Calculated properties

formula	system	functional	remark	log10(k/s⁻¹) from the adsorbed state at 250 °C
OH-terminated amorphous SiO2 (4.1 OH nm⁻²)	reaction O-[C3H9Si]* + HfCp2Cl2 → O-Hf(C5H5)2Cl* + [C3H9Si]Cl (HfCp2Cl2 = dichlorobis(cyclopentadienyl)hafnium) at a full inhibitor layer of (dimethylamino)trimethylsilane (bound by SiMe3(NMe2) + H* → SiC3H9* + C2H7N; 2.8 per nm²), less one molecule per cell,, 1.45 nm² supercell, gas pressure 10 Pa	transition-state theory on ωB97M-V//r²SCAN+rVV10	not checked against measurements; a higher saddle may lie on the way; one patch of a glass that a learned potential made; the slab has a lower form; with estimated vibrations	-17.1